With r²SCAN with HSE06 band edges, we obtain for an Yb3Si5/AlGaN2 (000-1) stack (remark: this method failed its lab check) a Φ_Bn of 1.78 eV and a Φ_Bp of 2.40 eV.
Calculations on a MoIr3/GaN (000-1) stack with r²SCAN with HSE06 band edges (remark: this method failed its lab check) yield a Φ_Bn of 2.56 eV and a Φ_Bp of 0.59 eV.
Calculations on a ScPd3/Si (110) stack with r²SCAN with HSE06 band edges (remark: this method failed its lab check) yield a Φ_Bn of 0.59 eV and a Φ_Bp of 0.53 eV.
With r²SCAN+rVV10 with HSE06 band edges, we obtain for a cubic Ti2C (110)/vacancy-ordered double perovskite Cs2ZrCl6 (110) stack (remark: this method failed a lab check: a barrier's change between two metals on one substrate) a Φ_Bn of 0.41 eV and a Φ_Bp of 4.52 eV.
Calculations on ZrOs2 on 6H-SiC(000-1) with r²SCAN with HSE06 band edges (remark: this method failed its lab check) yield a Φ_Bn of 1.62 eV and a Φ_Bp of 1.29 eV.
With r²SCAN+rVV10 with HSE06 band edges, we obtain for a cubic YP (100)/cubic MnSe (100) stack (remark: this method failed a lab check: a barrier's change between two metals on one substrate) a Φ_Bn of 1.95 eV and a Φ_Bp of 0.25 eV.
With r²SCAN+rVV10 with HSE06 band edges, we obtain for a fcc Pd (111)/trigonal SrMg2Sb2 (0001) stack (remark: this method failed a lab check: a barrier's change between two metals on one substrate) a Φ_Bn of 0.58 eV and a Φ_Bp of 0.72 eV.
Calculations on a cubic CoSi (110)/chalcopyrite ZnSnSb2 (110) stack with r²SCAN+rVV10 with HSE06 band edges (remark: this method failed a lab check: a barrier's change between two metals on one substrate) yield a Φ_Bn of 0.40 eV and a Φ_Bp of -0.04 eV.